compound, space group, functional, calculated Eg [eV]
Li8Cd4Sn4S15, Pm, r2SCAN, 2.35
PbAl₂Si₂O₈, No. 147, HSE06, 5.70
Ga₄Si₉P₁₀Te₃, No. 200, HSE06, 0.90
Y₃Ga₃Ir₂O₁₂, No. 230, HSE06, 3.16
SrAlSiN3, Cc, r2SCAN, 3.87
HgZn6Ga2S9Cl2, Imm2, HSE06, 2.66
Sr5Nb2O10, P1, HSE06, 4.23
KNbO3, P2/c, HSE06, 5.18